First-principles data

[WC] trigonal CoPtPd (P3m1, No. 156): magnetic moment = 0.9 μB/atom
[vdW-DF-cx] trigonal VMoBr6 (P-31m, No. 162): magnetic moment = 0.5 μB/atom